r²SCAN run on hexagonal lanthana, yttrium–hafnium complex (Y_La–Hf_La), in its lowest form at each charge (remark: not checked against measurements) finished: relaxation volume in charge state +1 with the Fermi level at the valence band maximum = -9.9 Å^3, Ω_rel for q = +1 with E_F at the conduction-band minimum = -9.6 Å^3, ∂E^f/∂ε_biax, (001) plane, tensile ε > 0, q = +1, E_F = VBM = 240 meV/%, strain derivative of the defect formation energy for uniaxial stress along [100] (tensile strain positive), charge state +1, E_F at the VBM, minimum over defect orientations = 41 meV/%, maximum strain derivative of the defect formation energy over orientations, uniaxial tension along [100], charge state +1, Fermi level at the VBM = 51 meV/%